{"compound": "(0001) surface of wurtzite CoO bearing 5.7 bridging OH groups per square nanometre, representing cobalt native oxide", "system": "reaction O-[C6H11]* + MoO2Cl2 → O-MoOCl2(O[C6H11])* at a full inhibitor layer of 3-hexyne (bound by hexyne + H* → C6H11*; 2.8 per nm²), less one molecule per cell,, A = 1.40 nm² per cell", "method": "r²SCAN+rVV10", "remark": "an unconfirmed saddle; its electronic state is in doubt", "reacting C-O distance at the transition state (shorter of two) [Å]": 1.37, "reacting C-O distance at the transition state (longer of two) [Å]": 1.80, "reacting Mo-O distance at the transition state [Å]": 1.97}